harmonic transition-state theory on optB88-vdW//rev-vdW-DF2 predicts that the reaction SiH3N(CH3)2* → N(CH3)2* + SiH3* on Ni-terminated δ-Ni2Si(100) (axes b < a < c) precovered with 2.9 CH2CHCH2 per nm² (1.05 nm² cell) (remark: the same calculation in rev-vdW-DF2 missed its lab check on clean surfaces' barriers; the barrier may be too high, as the path starts above the reactants' lowest state; the layer rearranges into a higher form than its reference, and a lower one may exist; may be too fast, as any rise to the separated fragments isn't counted) has a log10 of the reactive sticking coefficient at 300 °C, neglecting site blocking by the layer of -4.3.
rev-vdW-DF2 gives Cl/Ru(10-10) (1.4 Cl atoms/nm², most stable site) (remark: this method missed its lab check on pure metals) an adsorption energy of Cl referenced to gaseous HCl minus ½ H2, negative if exothermic of -1.73 eV.
HSE06 on r2SCAN geometries predicts that an O atom (bonded to 2 Ga and 1 Zn; to 2 Ga and 2 Zn without the defect; 2.98 Å from the defect) at interstitial H (charge -1; as H on metal; nearest metals Zn at 1.6 Å, Zn at 1.8 Å, Zn at 2.9 Å, In at 3.3 Å and Ga at 3.5 Å) in amorphous In-Ga-Zn-O (In:Ga:Zn = 1:2:1) (remark: such values missed their lab check; a learned potential made the glass; usually not the lowest form at this charge; includes a lasting rearrangement of the glass) has a NQCC C_Q for ¹⁷O of 5.14 MHz.
r2SCAN ΔSCF predicts that a Ga atom (with a share of the trapped electrons; neighbours O at 1.86, 1.88 and 2.03 Å; nearest metal Ga at 2.39 Å; 1.89 Å from the defect) at an O vacancy (charge 0; the missing O was bonded to 3 Ga; nearest metals Ga at 1.4 Å, Ga at 1.9 Å, Ga at 2.7 Å, Zn at 3.2 Å and Ga at 3.5 Å) in amorphous Ga-Zn-O with Ga:Zn = 2:1 (remark: not checked against measurements; a learned potential made the glass) has a Ga 2p XPS binding energy shift vs. the mean over Ga atoms in the defect-free film of -0.64 eV.
HSEsol gives a nearest-neighbor Nb_Zr–Y_Zr pair in monoclinic ZrO2 (No. 14) (in its lowest form at each charge) (remark: the supercell may bias an open shell's anisotropy; not checked against measurements) a ∂E^f/∂ε_biax, (001) plane, tensile ε > 0, q = -1, E_F = VBM of -97 meV/% and a dE^f/dε under [100] uniaxial tension, charge state -1, E_F = E_V of -72 meV/%.
PBE0-D3(BJ) on r2SCAN+rVV10 geometries predicts that the reaction Hf-O + HBr → Hf-Br + H-O of one molecule with one Hf-O bond in a-HfAl2O5 (at one 2.11 Å bond picked for a low transition state, with the attacked Hf bonded to 7 O, and the leaving O to 3 Hf and 1 Al at angles of 93°, 105° and 150° to the bond) (remark: a learned potential made the glass) has a calculated HOMO–LUMO gap at Γ of the initial molecule-free cell of 6.58 eV.
optB88-vdW on rev-vdW-DF2 geometries gives an ordered monolayer of the sulfonic acid C18H38O3S (R-SO3H → RSO3* + H*, R = octadecyl, H* on a surface anion) on clean hexagonal La2O3(0001) (remark: this kind of calculation missed its lab check; at one density or more, includes a rearrangement of the surface) a grafting density σ with minimum energy per molecule (σ = 2.99, 3.74 or 4.99) of 2.99 molecules/nm².
RPBE//rev-vdW-DF2 gives CHCNH2 adsorbed on Al/Cu-terminated θ-CuAl2(101) (remark: the same calculation in rev-vdW-DF2 missed its lab check) an adsorption energy E_ads (negative = bound) of -1.83 eV and an energy of formation from CH4(g), NH3(g) and H2(g) of 3.42 eV.
r2SCAN gives an In atom (with a share of the trapped electrons; neighbours O at 2.23, 2.25, 2.25, 2.27 and 2.35 Å; nearest metal Zn at 2.96 Å; 1.68 Å from the defect) at an O vacancy (charge 0; the missing O was bonded to 2 In and 1 Zn; nearest metals In at 1.7 Å, In at 1.9 Å, Zn at 2.0 Å, Zn at 2.9 Å and Ga at 3.6 Å) in amorphous In-Ga-Zn-O (In:Ga:Zn = 2:1:2) (remark: such values missed their lab check, which had only other elements; a learned potential made the glass) a ¹¹⁵In NQCC (C_Q) of -111 MHz and an EFG tensor asymmetry of 0.59.
DD-RSH-CAM gives Te_Sb in tetragonal Al2SbAs (No. 115) (an ordered alloy) (remark: this method missed its lab check) a q_max (stable charge states) of 1 e and a minimum stable charge q_min of 0.00 e.
DD-RSH-CAM predicts that interstitial Pd in GeAsSe (Pnna) has a nearest-neighbour distance d_NN of Pd (neighbour: As), charge +2 of 2.39 Å, a nearest-neighbour distance d_NN of Pd (neighbour: As), charge +1 of 2.41 Å and a nearest-neighbour distance d_NN of Pd (neighbour: As), charge 0 of 2.40 Å.
r2SCAN predicts that O_i in HfZrO4 (No. 7) (net spin 0 μB at charge +2 and 1 μB at charge +1, in a metastable form at charge +1) (remark: one charge is never the lowest (negative U); such energies were too low in their lab check) has a vertical emission energy for recombination of a conduction band electron with the defect in charge state +2 of 0.59 eV.
ωB97M-V//ωB97X-D3(BJ) gives the gas-phase ion-pair formation e⁻ + Ni(Me-amd)2 → Ni(Me-amd)⁺ + Me-amd⁻ + e⁻ (Me-amd: N,N'-dimethylacetamidinato) (remark: not checked against measurements) a reaction threshold energy from thermochemistry at 0 K of 8.32 eV.
r2SCAN+rVV10 gives the band of the Si-O stretch of O bonded to Hf and Si (the lower in wavenumber of 2 such; one mode per cell) at the reacting site after the step O-H* + O-Hf(OH)3* → (O)2Hf(OH)2* + H2O (earlier: HfCl4 binds at O-H and loses Cl as HCl, then H2O replaces the grafted group's Cl with OH, releasing HCl (three times)) on amorphous SiO2 surface with 4.1 OH groups per nm² (1.5 nm² cell) (remark: one small patch, and a learned potential made the glass; the product may have lower forms) a mean length of the bonds involved in the stretch of 1.603 Å, a bond-projected interatomic force constant in Cartesian coordinates of 27.6 eV/Å² and a proportion of the band due to the named motion of 72 %.
HSE06 gives Y_In in cubic InAl3As4 (No. 215) (an ordered alloy, with the pure elements as reservoirs) (remark: a hybrid suits this metal reservoir poorly; not checked against measurements) a ΔH_f (E_F = E_VBM + E_g/2) of -0.85 eV, a most stable charge state with the Fermi level at midgap of 0.00 e and an energy of formation for net charge 0 with the electron chemical potential at the VBM of -0.85 eV.
r2SCAN predicts that Ta_Hf near the a-HfO2/a-SiO2 interface (0.1 Å into the amorphous HfO2 from interface 2, at a site bonded to 7 O) (remark: one site in one model; includes a wider rearrangement of the stack; not converged with the cell's size; the same calculation in HSE06 missed its lab check) has a U_eff = E(q+1) + E(q−1) − 2E(q) at q = -1 of 0.78 eV, a U_eff = E(q+1) + E(q−1) − 2E(q) at q = -2 of -0.13 eV and a U_eff = E(q+1) + E(q−1) − 2E(q) at q = -3 of 0.77 eV.
r2SCAN-D4//ωB97X-D3(BJ) predicts that the gas-phase ion-pair formation e⁻ + TaCl4(hfac) → TaCl3(hfac)⁺ + Cl⁻ + e⁻ (hfac: hexafluoroacetylacetonato) (remark: not checked against measurements) has a reaction threshold energy from thermochemistry at 0 K of 7.18 eV.
r2SCAN+rVV10 gives the etch step *WBr4 + *Br → WBr5(g) (the W is an adatom, and takes Br from the terrace) on W(110) with 3.5×10¹⁴ Br/cm² on its terrace (1.13 nm² cell) (remark: a structure isn't fully relaxed; other bonds change too; the saddle may be that of another motion) a transition-state Bader charge of the reacting Br atom of -0.47 e.
HSE06 predicts that Mn on Sr's site in cubic SrTiO3 (Pm-3m) (remark: this method missed its lab check) has a minimum stable charge q_min of 0.00 e.
r2SCAN gives substitutional O on the Si site at a perfect 60° dislocation in cubic Si (No. 227) (Burgers vector 1/2⟨110⟩, line along ⟨110⟩, glide plane (111), core structure: glide set, with a 5/7 ring and its core atoms paired along the line, one defect per 15.4 Å of line) an O nearest-neighbour distance at the dislocation core (q = 0) of 1.67 Å, a Löwdin atomic charge of O at the dislocation core (defect charge state 0) of -0.78 e, a core-centre distance of the minimum-energy site, charge 0 of 3.1 Å and an excess Voronoi volume of its most stable site in the clean dislocation core, for charge state 0 of -0.3 %.
r2SCAN gives a missing gallium atom in the gallium-terminated core of the 30° Shockley partial in cubic GaP (No. 216) (Burgers vector 1/6⟨112⟩, line along ⟨110⟩, glide plane (111), core structure: glide set, with its core atoms paired along the line, one defect per 15.4 Å of line) (remark: this method missed its lab check in Si; includes the potential of a charged line, which depends on the cell) a segregation energy from the bulk (charge state -2) to the dislocation core (charge state -1), Fermi level at mid-gap, sign chosen so that positive means attraction of 1.79 eV, a dislocation binding energy of the defect with charge +2, positive if attractive of 2.31 eV, a dislocation binding energy of the defect with charge +1, positive if attractive of 1.79 eV and a dislocation binding energy of the defect with charge -1, positive if attractive of 2.13 eV.
rev-vdW-DF2 predicts that the reaction BHOC(CH3)(CHC(CH3)(O))* → BOC(CH3)(CHC(CH3)(O))* + H* on Mo(111) has a B-H bond length in the transition state (breaking bond) of 1.76 Å, a magnitude of the imaginary frequency at the transition state in the rigid-slab approximation of 544 cm^-1, a net atomic Bader charges summed over the adsorbate in the transition state of -1.78 e and a ZPE correction to E_a,fwd of -0.10 eV.
HSE06 on r2SCAN geometries gives an O atom (bonded to 2 Ga and 1 Zn; 3.55 Å from the defect) at interstitial H (charge +1; as a hydroxyl; nearest metals Ga at 2.3 Å, Zn at 2.3 Å, Ga at 2.4 Å, Ga at 2.5 Å and In at 2.8 Å) in amorphous In-Ga-Zn-O (In:Ga:Zn = 1:4:1) (remark: such values missed their lab check; a learned potential made the glass; the sign means little, as η is near 1) a NQCC C_Q for ¹⁷O of 5.97 MHz.
HSE06 predicts that interstitial O in amorphous In-Ga-Zn oxide (In:Ga:Zn = 1:1:2) (at a site where it rests at charge 0 as a peroxide ion, with O bonded to Ga at 1.89 Å, Ga at 1.97 Å, and O bonded to Zn at 2.10 Å, In at 2.14 Å) (remark: a learned potential made the glass; not checked against measurements, and a related check on crystals missed; a single hole may be bound too weakly; one site in one model; includes a lasting rearrangement of the glass; a lower form of another sort isn't counted) has a correlation energy U of -1.01 eV.